Computed values

Within r2SCAN meta-GGA, Ru at the Ti position (Ru_Ti) in TiSi2 (space group Cmcm, no. 63) is found to have a Bader charge of Ru of -0.80 e, a magnetic moment of Ru of 0 μB, a relaxation volume of -0.1 Å³ and a shortest Ru-Si distance of 2.45 Å. Within r2SCAN on r2SCAN+rVV10 geometries, a surface Ru atom (bonded to 9 Ru, and to Cl of the adsorbate; level with the adsorbate-free surface's top heavy atom; one of 7 alike) beside reacted WCl6 (split into Cl4W (on Ru) and 2 × Cl (on Ru)) on clean (0001) surface of ruthenium (coverage 0.99 per nm²) (remark: other products may be lower) is found to have a Bader charge of Ru (ground state) of 0.11 e, a Bader charge of Ru (with the core hole, counting its charge) of -0.18 e and a range of the initial-state Ru 3d5/2 shifts over the like atoms (highest less lowest) of 0.16 eV. Ru at the Ta position (Ru_Ta) in Ta4N5 (space group I4/m, no. 87) was studied in r2SCAN meta-GGA, where its Bader charge of Ru equals 0.98 e, its magnetic moment of Ru equals 0 μB, its relaxation volume equals -0.6 Å³ and its shortest Ru-N distance equals 2.16 Å. Ru substituting for Hf at the cation-centred (111) coherent twin boundary in HfN (space group Fm-3m, no. 225) was studied in r2SCAN meta-GGA, where its Bader charge of Ru (on the site nearest the fault plane) equals -0.12 e. Within r2SCAN on r2SCAN+rVV10 geometries, a Ru atom (in a molecule with no bond to the surface; bonded to 10 C) of intact adsorbed Ru(EtCp)2 on (0001) surface of β-Si3N4 with NH2 and NH coverages of 6.0 and 6.0 nm⁻² (coverage 0.67 per nm²) is found to have a Bader charge of Ru (ground state) of 0.59 e, a Bader charge of Ru (with the core hole, counting its charge) of 0.37 e and an adsorbate's gain of Bader electrons with the core hole (which overstates the charge transfer) of 0.06. Ru interstitial in amorphous SiBCN with an H content of 8% (charge 0, mean over cells' lowest sites) was studied in r2SCAN meta-GGA (remark: the glass is a bond-switching model; the guest binds to a flaw of the glass in some cells), where its Bader charge of Ru equals -0.08 e.